Simulation summary

## zinc-blende-type GaN alloyed with Zn and W at cation fractions of 37.5% and 12.5%, respectively, cell and ions relaxed to zero stress, single Ga<sub>24</sub>Zn<sub>18</sub>W<sub>6</sub>N<sub>48</sub> SQS cell
r2SCAN+rVV10 results
effective number of nearest neighbors of Ga: 3.8
mean bond distance of Ga to its bonded neighbours: 1.938 Å
effective number of nearest neighbors of Zn: 3.6
mean bond distance of Zn to its bonded neighbours: 2.008 Å
effective number of nearest neighbors of W: 3.9
mean bond distance of W to its bonded neighbours: 1.870 Å

## layered hexagonal (held flat) GaN with Be on 16.7% of the cation sites and Zr on 16.7% of the cation sites, stress-free, one quasi-random Ga32Be8Zr8N48 cell
r2SCAN+rVV10 results
effective number of nearest neighbors of Ga: 3.5
mean bond distance of Ga to its bonded neighbours: 1.940 Å
effective number of nearest neighbors of Be: 3.0
mean bond distance of Be to its bonded neighbours: 1.757 Å
effective number of nearest neighbors of Zr: 4.2
mean bond distance of Zr to its bonded neighbours: 2.084 Å